Q: What does HSE give for Al on Zn's site in ZnInGaO4 (R3m) (ordered model, charge +1) (remark: its small supercell probably lowers the symmetry)?
A: The separation between the aluminum atom and each of its 3 nearest oxygen atoms is 1.81 Å, the radial force constant k_r between Al and each of its 3 nearest O neighbours is 10.0 eV/Å², the Al–O distance (4th nearest O atom) is 1.82 Å, the bond-stretching force constant k between Al and its 4th closest O atom is 8.4 eV/Å², the Al–O distance (5th nearest O atom) is 2.50 Å and the bond-stretching force constant k between Al and its 5th closest O atom is -2.7 eV/Å².